Simulation summary

* Cu (100), bare, reaction MoCl5 → MoCl4* + Cl* at a full inhibitor layer of butanethiol (bound by BuSH → C4H9S* + ½ H2; 5.9 per nm²), A = 1.01 nm² per cell: optB88-vdW//r2SCAN+rVV10 (remark: not checked against measurements; an unconfirmed saddle) transition-state energy (relative to the separated reactants) 0.73 eV, shift of the transition-state energy by the inhibitor (inhibited less uninhibited surface, each at its best site) 3.74 eV
* amorphous Si3N4 surface with 4.3 F atoms and 4.3 NH groups per nm², reaction Ru(EtCp)2 → Ru(EtCp)* + EtCp* (opening one of the surface's Si-N bonds; Ru(EtCp)2 = bis(ethylcyclopentadienyl)ruthenium), A = 1.16 nm² per cell: r2SCAN+rVV10 (remark: this method missed its lab check on barriers; its edge-sharing tetrahedra may be unusually reactive; one patch of a glass that a learned potential made; the slab has a lower form) transition-state energy (relative to the separated reactants) 2.10 eV
* bare TiN(100), reaction Mo(CO)6 → Mo(CO)5* + CO* at a full inhibitor layer of bis(dimethylamino)dimethylsilane (bound by SiMe2(NMe2)2 → SiC4H12N* + C2H6N*; 1.1 per nm²), less one molecule per cell,, 1.78 nm² cell: r2SCAN+rVV10 (remark: not checked against measurements; from a constrained structure, not a true saddle; its electronic state is in doubt) transition-state energy (relative to the separated reactants) -1.57 eV, activation barrier (from the adsorbed state) 0.24 eV, shift of the transition-state energy by the inhibitor (inhibited less uninhibited surface, each at its best site) -0.48 eV
* wurtzite CoO(0001) with 5.7 bridging OH per nm² (a model of native cobalt oxide), reaction [C4H9O3P]H* + MoO2Cl2 → [C4H9O3P]MoOCl2(OH)* at a full inhibitor layer of butylphosphonic acid (bound by BuPO3H2 → PC4H10O3* + H*; 2.8 per nm²), A = 1.40 nm² per cell: r2SCAN+rVV10 (remark: not checked against measurements) transition-state energy (relative to the separated reactants) -1.01 eV, activation barrier (from the adsorbed state) 0.13 eV
* amorphous SiO2 with 4.1×10¹⁴ OH/cm², reaction O-H* + MoO2Cl2 → O-MoO2Cl* + HCl at a full inhibitor layer of phenylphosphonic acid (bound by PhPO3H2 + OH* → PC6H6O3* + H2O; 3.4 per nm²), less one molecule per cell,, A = 1.45 nm² per cell: optB88-vdW//r2SCAN+rVV10 (remark: not checked against measurements; one patch of a glass that a learned potential made; the slab has a lower form) transition-state energy (relative to the separated reactants) 0.07 eV, activation barrier (from the adsorbed state) 1.49 eV, reaction energy (from the separated reactants to the adsorbed products) 0.04 eV, reaction energy (from the separated reactants to the separated products) 0.07 eV
* Mo (110), bare, reaction C2F3O* + H2 → C2HF3O + H* at a full inhibitor layer of CF3COOH (bound by CF3COOH → C2OF3* + O* + ½ H2; 3.9 per nm²), A = 1.54 nm² per cell: rev-vdW-DF2//r2SCAN+rVV10 (remark: r2SCAN+rVV10 missed its lab check on layers' densities and losses; a lower path may exist) transition-state energy (relative to the separated reactants) 0.24 eV, largest barrier from a minimum on the path itself 0.08 eV
* Si(100)(2×1) saturated with one NH2/H pair per dimer (all NH2 on one side of the row), reaction Si-H* + MoOCl4 → Si-(MoOCl4·H)*, A = 1.18 nm² per cell: HSE06-D3(BJ)//r2SCAN+rVV10 (remark: r2SCAN+rVV10 missed its lab check on barriers) transition-state energy (relative to the separated reactants) -0.61 eV
* amorphous HfO2 with 6.7×10¹⁴ OH/cm², reaction HfCl4 → HfCl3* + Cl* at a full inhibitor layer of pinacolborane (bound by HBpin + H* → BC6H12O2* + H2; 3.3 per nm²), less one molecule per cell,, A = 1.19 nm² per cell: ωB97M-V//r2SCAN+rVV10 (remark: not checked against measurements; one patch of a glass that a learned potential made; the top may be a constrained point on the way into the layer) transition-state energy (relative to the separated reactants) -0.79 eV, shift of the transition-state energy by the inhibitor (inhibited less uninhibited surface, each at its best site) 1.76 eV
* amorphous MoO3 with 4.1 OH per nm² (a model of molybdenum's native oxide), reaction O-H* + MoO2Cl2 → O-MoO2Cl* + HCl at a full inhibitor layer of ethanol (bound by EtOH + OH* → C2H5O* + H2O; 3.4 per nm²), 1.46 nm² cell: HSE06-D3(BJ)//r2SCAN+rVV10 (remark: not checked against measurements; from a constrained structure, not a true saddle; one patch of a glass that a learned potential made) transition-state energy (relative to the separated reactants) 0.40 eV, activation barrier (from the adsorbed state) 1.24 eV, shift of the transition-state energy by the inhibitor (inhibited less uninhibited surface, each at its best site) 0.14 eV
* bare Ru(0001), reaction [C6H6N]* + CoCp2 → C5H5* + [C6H6N]Co(C5H5)* (CoCp2 = bis(cyclopentadienyl)cobalt) at a full inhibitor layer of aniline (bound by aniline → C6H6N* + ½ H2; 1.9 per nm²), 1.57 nm² cell: r2SCAN+rVV10 (remark: not checked against measurements) transition-state energy (relative to the separated reactants) -0.65 eV, activation barrier (from the adsorbed state) 0.35 eV, reaction energy (from the separated reactants to the adsorbed products) -1.04 eV
* W (110), bare, reaction HfCl4 → HfCl3* + Cl* at a full inhibitor layer of acetone (bound by acetone → C3H5O* + ½ H2; 4.7 per nm²), A = 1.48 nm² per cell: optB88-vdW//r2SCAN+rVV10 (remark: not checked against measurements; the top may be a constrained point on the way into the layer) transition-state energy (relative to the separated reactants) -0.24 eV, shift of the transition-state energy by the inhibitor (inhibited less uninhibited surface, each at its best site) 2.20 eV
* bare cubic-phase TaN(100) with a distortion, reaction Ru(EtCp)(NC4H4) → Ru(NC4H4)* + EtCp* (Ru(EtCp)(NC4H4) = (ethylcyclopentadienyl)(pyrrolyl)ruthenium), A = 1.54 nm² per cell: RPBE//r2SCAN+rVV10 (remark: r2SCAN+rVV10 missed its lab check on barriers; a higher saddle may lie on the way; a structure isn't fully relaxed; crowded by its periodic images; its electronic state is in doubt; the ideal slab's distortion is peculiar to this cell) transition-state energy (relative to the separated reactants) 0.98 eV